Computed values

r2SCAN+rVV10 predicts that an m-ZrO₂ (001) slab in vacuum (P21/c, 6 cation layers) (double-sided NH₃ adsorption, 2 per side per 27 Å² cell) (remark: not checked against measurements; sensitive to the arrangement of H; the k-mesh can miss a band edge) has an electron affinity (from the bulk band edge, mean of both faces) of 0.52 eV.
HSE06 on r2SCAN+rVV10 geometries predicts that a substrate-free HfO₂ film 5 cation layers thick, cut parallel to the (112) plane of the tetragonal P42/nmc crystal (symmetry-restricted bare slab, Miller indices for a 3.6 × 3.6 × 5.2 Å cell) (remark: not checked against measurements; keeps its phase only while its symmetry is held; the k-mesh can miss a band edge) has an electron affinity (from the bulk band edge, mean of both faces) of 1.10 eV.
HSE06 on r2SCAN+rVV10 geometries gives a substrate-free Hf₀.₅Zr₀.₅O₂ film 2 cation layers thick, cut parallel to the (110) plane of the tetragonal P42/nmc crystal ((a, b, c) = (3.6, 3.6, 5.2) Å for indexing, Hf/Zr/Hf/Zr plane sequence, bare slab, symmetry-restricted) (remark: not checked against measurements; keeps its phase only while its symmetry is held; the k-mesh can miss a band edge) an electron affinity (from the bulk band edge, mean of both faces) of 3.57 eV.